First-principles data

transition-state theory on r2SCAN+rVV10 run on As₂Se₃ in the amorphous state, reaction As-Se + H2 → As-H + H-Se of one molecule with one As-Se bond, scission of a representative 2.42 Å bond, with 3 Se around the attacked arsenic and 2 As subtending 91° at the leaving selenium (remark: not checked against measurements; a learned potential made the glass; the attacked bond doesn't fully break; no tunnelling or back reaction) finished: log10 of the frequency factor in s⁻¹ at 25 °C, zero-point term included = 13.1, log10(k/s⁻¹) at 400 °C, with the molecule already next to the bond = -0.4, lg r at 400 °C (reaction frequency r per bond in s⁻¹, gas uptake equilibrated at 1 bar) = -5.9, log10 of the frequency factor in s⁻¹ at 400 °C, zero-point term included = 12.1, log10(k/s⁻¹) at 900 °C, with the molecule already next to the bond = 4.5, lg r at 900 °C (reaction frequency r per bond in s⁻¹, gas uptake equilibrated at 1 bar) = -0.4
r2SCAN on rescaled PBEsol geometries run on CoAl [Pm-3m], free-standing 1.47 nm diameter [111] nanowire, 74 atoms per repeat, as Al37Co37, 300 K, current along the wire (remark: not checked against measurements; functionals differ widely on its moments; the k-mesh may miscount a channel) finished: ballistic conductance = 10.4 G₀, ballistic conductance per unit area = 0.475 ×10¹⁵ S/m², Sharvin conductance per unit area relative to the bulk value = 1.25, bulk-normalized conductivity (CRTA, same τ as bulk) = 0.877, majority-spin fraction of the ballistic conductance = 52 %
rev-vdW-DF2 run on clean palladium (111) surface, ordered monolayer of the carboxylic acid C5H10O2 (R-COOH → RCOO* + ½ H2, R = butyl), packing density 3.81 molecules/nm², 1 per supercell (remark: this kind of calculation missed its lab check; r2SCAN+rVV10's magnetism here may be an artefact) finished: SAM thickness (uncoated surface's top atom to molecules' top atom, H atoms excluded) = 5.2 Å
HSE06 on r2SCAN geometries run on non-crystalline In-Zn oxide of metal composition In:Zn = 1:1, In atom (bonded to 4 O; to 5 O without the defect; 2.54 Å from the defect) at an O vacancy (charge +2; the missing O was bonded to 1 In and 2 Zn; nearest metals Zn at 2.1 Å, Zn at 2.1 Å, In at 2.5 Å, In at 3.4 Å and Zn at 3.5 Å) (remark: such values missed their lab check, which had only other elements; a learned potential made the glass) finished: C_Q (e²qQ/h) of ¹¹⁵In = 268 MHz
harmonic transition-state theory on r2SCAN+rVV10//rev-vdW-DF2 run on HCO* dissociation into CH* and O* on Si-terminated Mo₃Si(110) with 11.1 preadsorbed C atoms per nm², in-plane cell area 1.35 nm² (remark: the same calculation in rev-vdW-DF2 missed its lab check on clean surfaces' barriers; the surface itself rearranges; the layer rearranges into a lower form than its reference; the layer has a lower arrangement that the search missed; counts from the reactant's rearranged layer; may include a further rebuilding of the surface) finished: log₁₀ of the forward rate constant kf (s⁻¹) at 200 °C = 2.5, log₁₀ of the forward rate constant kf (s⁻¹) at 300 °C = 4.4, log₁₀ of the forward rate constant kf (s⁻¹) at 400 °C = 5.8
r2SCAN molecular dynamics run on Cl/GaAs(110) at a coverage of 3.0 atoms/nm² on the initially bare surface, recoil ejection of As from the surface, kick along the outward normal to the As atom, which has 2 As-Ga and 1 As-As bonds to the surface and lies 0.50 Å below the highest atom, 1.35 nm² cell at 0 K, one trajectory after a recoil of 6.337 eV finished: local moment μ_As (within atomic spheres, t = 14.42 fs) = 0.00 μB, local moment μ_As (within atomic spheres, t = 27.38 fs) = 0.00 μB, local moment μ_As (within atomic spheres, t = 47.23 fs) = 0.61 μB, local moment μ_As (within atomic spheres, t = 73.39 fs) = 1.12 μB, local moment μ_As (within atomic spheres, t = 104.65 fs) = 1.20 μB, local moment μ_As (within atomic spheres, t = 140.37 fs) = 1.25 μB
optB88-vdW//rev-vdW-DF2 run on reaction Al(CH3)3(g) + RuO4(g) → RuAl(s) + 3 CO(g) + 9/2 H2(g) + 1/2 O2(g) (remark: this method missed its lab check, putting depositions too far uphill) finished: electronic energy change of the reaction, ΔE = 1.07 eV, Gibbs reaction energy at 200 °C, all gases at 1 bar each = -3.31 eV, Gibbs reaction energy at 300 °C, all gases at 1 bar each = -4.05 eV, Gibbs reaction energy at 400 °C, all gases at 1 bar each = -4.79 eV
LAK on r2SCAN geometries run on amorphous In-Ga-Zn oxide (In:Ga:Zn = 3:1:1), H atom (neighbours Zn at 1.67 Å (which has 3 O), Zn at 2.00 Å (4 O); nearest O at 2.68 and 2.69 Å) at an O vacancy holding one H (charge 0; as H on metal; the missing O was bonded to 1 In and 3 Zn; nearest metals Zn at 2.0 Å, Zn at 2.0 Å, In at 2.2 Å, Zn at 2.8 Å and In at 3.0 Å) (remark: not checked against measurements; a learned potential made the glass; it may ionize in a larger cell; this form is never the stable one in HSE06) finished: isotropic hyperfine coupling a_iso(¹H) = 87.8 MHz, weakest principal hyperfine coupling to the hydrogen-1 nucleus = 85.5 MHz, middle eigenvalue of the ¹H hyperfine matrix (ordered by magnitude) = 86.3 MHz, principal value of A(¹H) with the largest magnitude = 91.6 MHz
PBEsol on HSE06 geometries run on wurtzite aluminum nitride [P6₃mc], Sc_Al–Li_Al complex, charge 0, spin 1, about Cs symmetry, nucleus: Al with 4 N at 1.87 to 1.89 Å, 1.89 Å from the atom with the most spin, mean of 2 alike (remark: the isotropic part lacks core polarization) finished: a_iso(²⁷Al) = -9.84 MHz, ²⁷Al anisotropic hyperfine constant b (A∥ = a + 2b) = 0.52 MHz
DFT (PBEsol) run on Rh₂Si [Pnma], Co₂Si prototype, b < a < c setting, pure shear stress on (010) along [001], other strains free to relax finished: τ_true at shear strain γ = 15.3% = 11.0 GPa, τ_true at shear strain γ = 17.5% = 10.6 GPa
r2SCAN with half a core hole run on amorphous In-Ga-Zn oxide (In:Ga:Zn = 2:1:3), O atom (neighbours Zn at 1.98 Å (which has 4 O), In at 2.05 Å (4 O), In at 2.22 Å (6 O); 2.28 Å from the defect) at an O vacancy (charge +2; the missing O was bonded to 3 In and 1 Zn; nearest metals Zn at 2.1 Å, In at 2.2 Å, In at 2.4 Å, In at 2.6 Å and In at 3.5 Å), 1 eV broadening, energy scale calibrated to ZnO's measured peak (remark: such values missed their lab check; a learned potential made the glass; includes a lasting rearrangement of the glass) finished: O K-edge absorption onset at a cross section of 0.25 Mb = 530.94 eV, spectral centroid Ec of the oxygen K-edge absorption in the range 528 to 548 eV = 538.15 eV, E_peak (O K-edge XAS, peak 1 of 4) = 532.3 eV, O K-edge XAS peak position (peak 2 of 4) = 534.4 eV, O K-edge photoabsorption peak location (no. 3 of 4) = 539.8 eV, 4th peak energy in O K-XANES (of 4 peaks) = 545.4 eV
ωB97M-V//r2SCAN+rVV10 run on pyridine adsorbed on Ge(111), with one Cl on each top Ge atom, coverage 0.80 per nm², intact (remark: not checked against measurements) finished: adsorption energy (negative if bound) = -0.33 eV